Computed values

A-La₂O₃, yttrium on the lanthanum site complexed with nitrogen on the oxygen site (Y_La–N_O), charge 0, spin 1/2, on the O site with 6 La at a mean 2.73 Å, about Cs symmetry, nucleus: La with 6 O at 2.36 to 2.76 Å and 1 N at 2.77 Å, 2.77 Å from the atom with the most spin, mean of 2 alike / HSE06 (remark: the isotropic part lacks core polarization) / A_iso(¹³⁹La) 11.2 MHz / anisotropic HF constant b of ¹³⁹La (defined by A∥ = a + 2b) 11.2 MHz